Be2CdZnTe4 in P3m1; HSE; calculated electronic band gap 2.14 eV
AgCdPO4 in I-4, on the lattice of NaCdPO4; TASK; calculated electronic band gap 2.89 eV
NiCu4 in I4/m, on the lattice of TiCu4; HSE; calculated electronic band gap 0.00 eV; vs measured: unstrained Cu0.8Ni0.2 (alloy): band gap = 0 eV (metallic, no gap)
tetragonal Nb2CoAl8 in P4/mmm; HSE; calculated electronic band gap 0.00 eV
cubic manganese(III) fluoride (MnF3) in Pm-3m; optB88-vdW; calculated electronic band gap 0.00 eV
tetragonal silver zinc tin sulfide (Ag2ZnSnS4) in I-42m, -0.5% equibiaxial strain in (110); DFT-LDA (remark: doubtful: the gap is so narrow that the bands may be crossed or inverted); calculated electronic band gap 0.05 eV
FeZn3Te4 in P-42m; HISS (remark: doubtful); calculated electronic band gap 2.55 eV
BeZn3S2Se2 in R3m; DD-r2SCANH; calculated electronic band gap 3.50 eV